| Crystal | Symmetry | Functional | Result |
|---|---|---|---|
| triclinic LiAl(SO₃)₂·10H₂O | P1 | r2SCAN+rVV10 | net magnetic moment μ 0.00 Bohr magnetons per atom |
| orthorhombic AsCuFeO₅ | Pnma | HSE06 | calculated energy gap 3.68 eV |